DFT results

r²SCAN gives a (10-10)-oriented surface of hexagonal Ti<sub>2</sub>MoFe<sub>6</sub> (P-62m, #189) a specific surface energy of 2.6 J m⁻².